Computed values

compound & space group & case & theory & remark & result \\
\hline
Al & Fm-3m & free-standing 0.87 nm diameter [100] nanowire, 15 atoms per repeat & r2SCAN meta-GGA & - & mean change in bond length after relaxation, relative to the as-cut structure -1.1 %; greatest width of the nanowire between atomic centres 8.2 Å \\
bare monoclinic ZrO2(-111) & - & surface Zr atom (bonded to 6 O, and to O of the adsorbate; 1.1 Å below the adsorbate-free surface's top heavy atom; one of 2 alike) beside the adsorbed product of the step MoO2Cl2 → MoO2Cl* + Cl*, coverage 0.75 per nm² & r2SCAN on r2SCAN+rVV10 geometries & the product may have lower forms & Bader atomic charge q(Zr) in the electronic ground state 2.65 e; Bader charge on Zr in the core-hole state, including the charge of the hole 2.71 e; initial-state Zr 3d5/2 CLS range over like atoms (max − min) 0.30 eV \\
4H-SiC & P6$_{3}$mc, no. 186 & $\mathrm{Pt_{i}}$, μ$_{tot}$(q = +2) = 0 μB, μ$_{tot}$(q = +1) = 1 μB & r2SCAN + one-dimensional multiphonon theory with HSE06 coupling & such values missed their lab check badly, and real capture can be far faster & direct MPE hole capture cross section at 300 K (initial charge +1) 7.9e-18 cm² \\
adsorbed CH$_{2}$ on Ni(111) & - & - & rev-vdW-DF2 & this method missed its lab check & E$_{form}$ using CH$_{4}$ gas and H$_{2}$ gas as references 0.83 eV \\
a single Cu adatom on hydroxylated α-Al2O3(0001), with 15.3 bridging OH per nm² & - & unreacted with the surface & DFT (PBEsol) & the same calculation in r2SCAN+rVV10 missed its lab check & adsorption energy relative to the isolated gas-phase atom (positive = exothermic) 0.94 eV \\
reaction RhO(EtCp)* → RhO* + (EtCp)* on Rh(111) & - & - & rev-vdW-DF2 & DFT didn't follow the whole path & d$_{TS}$(Rh-C), breaking bond 2.92 Å; magnitude of the TS imaginary frequency with the slab atoms held fixed 36 cm-1; net atomic Bader charges summed over the adsorbate in the transition state -0.74 e; ZPVE correction to the forward barrier height -0.11 eV \\
beta-Si3N4 & P63/m & Pt on Si's site, net spin 1 μB at charge -3 and 0 μB at charge -4 & r2SCAN meta-GGA & an unsure charge correction; this method missed its lab check & (3-/4-) level relative to the valence band maximum 3.64 eV; (3-/4-) level's depth below the conduction band minimum 1.35 eV \\
glassy HfOF$_{2}$ & - & reaction HfCl2* + 2 F* → Hf vacancy + HfF2Cl2(g) at a top Hf atom (originally bonded to 6 F), 1.39 nm² surface cell & HSE06-D3(BJ)//r2SCAN+rVV10 & not checked against measurements; one site of one small amorphous model & energy cost of releasing the etch product from the surface into the gas phase 2.60 eV \\
bare Cu(100) substrate & - & ordered monolayer of the phosphonic acid C8H19O3P (R-PO(OH)2 → RPO3* + H2, R = octyl), areal density 5.26 nm⁻², 2-molecule supercell & r2SCAN+rVV10 on rev-vdW-DF2 geometries & not checked against measurements & average reaction energy per adsorbate (uncoated surface and gas as reference, negative = favourable) -1.36 eV; WF of the uncoated surface 4.66 eV \\
VSi$_{2}$ & P6$_{2}$22, no. 180 & $\mathrm{Va_{Si}}$ & RPBE + dilute-defect thermodynamics & the same calculation in r2SCAN missed its lab check on diffusion in compounds & Arrhenius formation energy at 300 °C at exact stoichiometry 1.92 eV; Arrhenius formation energy at 300 °C in Si-rich material (0.2 at.% excess Si) 2.88 eV; Arrhenius formation energy at 300 °C in V-rich material (0.2 at.% excess V) 1.28 eV \\
InGaZnO4 & P2/m & Si on Ga's site next to Zn on Ga's site, Ga and Zn ordered in rows, charge +1, spin 1/2, about C1 symmetry, nucleus: Si with 4 O at 1.64 to 1.68 Å, part of the defect, 5.18 Å from the atom with the most spin & r2SCAN on HSE06 geometries & the isotropic part lacks core polarization & ²⁹Si isotropic hyperfine coupling constant 0.17 MHz; ²⁹Si dipolar hyperfine coupling T (A∥ = a$_{iso}$ + 2T) -0.08 MHz \\
single SnS$_{2}$ sheet placed on a single polar sheet of CuInP$_{2}$Se$_{6}$ & - & √3×√3/1×1 supercell, twist angle 30°, polar layer strained to match, its polarization pointing away from SnS$_{2}$, which is on its Cu-free side & r2SCAN+rVV10 & not checked against measurements & binding energy per area between adjacent layers 16.04 meV Å⁻²; vertical distance between the nearest atomic planes of adjacent layers 3.180 Å; vacuum-to-vacuum electrostatic potential step (top minus bottom) -0.477 V; areal density of electrons transferred from the polar layer to SnS$_{2}$ 4.01 ×10¹² cm⁻² \\
gas-phase TS for protolytic formation of SiBr$_{3}$I from SiBr$_{4}$ and HI with release of HBr & - & reaction path with 2S+1 = 1 & ωB97X-D3(BJ) & - & distance between the H and Br atoms of the bond being made 1.94 Å; Mayer bond index for the forming H-Br bond 0.24 \\
clean (100) surface of TiN & - & reaction [C6H6N]* + Mo(NtBu)2(NMe2)2 → NMe2* + [C6H6N]Mo(NtBu)2(NMe2) (Mo(NtBu)2(NMe2)2 = bis(tert-butylimido)bis(dimethylamido)molybdenum) at a full inhibitor layer of aniline (bound by aniline → C6H6N* + ½ H2; 4.5 per nm²), 1.78 nm² supercell, gas pressure 10 Pa & transition-state theory on optB88-vdW//r2SCAN+rVV10 & not checked against measurements; from a constrained structure, not a true saddle; its electronic state is in doubt; with estimated vibrations & log10 of the first-order rate constant for reaction of the adsorbed species, in s⁻¹, at 250 °C -49.4 \\
polar orthorhombic Pca2_1 phase of ZrO$_{2}$ with 12.5% of its cations replaced by La plane by plane in adjacent planes normal to its a axis and 3.12% of its O sites vacant for charge compensation & - & unstrained Zr$_{28}$La$_{4}$O$_{62}$ supercell & HSE06 hybrid DFT & not checked against measurements; the polar phase is strongly distorted; a more distorted form of the stress-free polar phase is lower & cell length a 5.313 Å; b-axis length 5.149 Å; lattice parameter c 5.147 Å \\
hydrogenated amorphous silicon carbide (a-SiC:H, 42 at.% H, Si$_{40}$C$_{44}$H$_{60}$ cell) & - & one CO2 molecule, TS geometry at one supercell's bottleneck, centred 1.45 Å from the nearest atom of the empty host, with a closest O–H contact of 2.07 Å & r2SCAN+rVV10 & the glass is a bond-switching model; for the intact gas, which may also react with the glass; the barrier is only a lower bound for its path & guest harm. vib. freq. (7th highest, glass fixed) 170 cm-1; guest harm. vib. freq. (8th highest, glass fixed) 120 cm-1 \\